{"compound": "diamond cubic silicon", "system": "substitutional Au (Au_Si), charge 0, spin 1/2, about C1 symmetry, nucleus: Si with 3 Si at 2.30 to 2.36 Å and 1 Au at 2.38 Å, 3.95 Å from the atom with the most spin", "method": "DD-PBE0 on HSE06 geometries", "remark": "not the lowest state that a search found; the ground state is unsure; rough, as it's sensitive to the k-mesh; the isotropic part lacks core polarization", "isotropic ²⁹Si hyperfine coupling a [MHz]": -3.32, "axial ²⁹Si hyperfine coupling b (A∥ = a + 2b) [MHz]": -3.56}
{"compound": "organosilicate glass (SiCOH) with 25% of its bridges as Si-CH2-Si (Si32C16O48H32 model)", "system": "one CO2 molecule", "method": "rev-vdW-DF2 on r²SCAN+rVV10 geometries", "remark": "not checked against measurements; the glass is a bond-switching model", "solution energy at the lowest site (from the free gas, negative if bound, median over 5 cells) [eV]": -0.38}
{"compound": "amorphous SiO2 surface bearing 4.1 OH groups per nm²", "system": "pentakis(dimethylamido)tantalum adsorbed on a full inhibitor layer of bis(dimethylamino)dimethylsilane (bound by SiMe2(NMe2)2 + H* → SiC4H12N* + C2H7N; 2.1 per nm²), surface cell area 1.45 nm²", "method": "optB88-vdW//r²SCAN+rVV10", "remark": "not checked against measurements; one patch of a glass that a learned potential made; the slab has a lower form", "molecular adsorption energy (negative if bound) [eV]": -1.15}
{"compound": "MeNH2 adsorbed on bare Ge(100), with buckled dimers (p(2×2))", "system": "coverage 0.78 per nm², intact", "method": "ωB97M-V//r²SCAN+rVV10", "remark": "the same calculation in r2SCAN+rVV10 missed its lab check", "adsorption energy (negative if bound) [eV]": -1.58}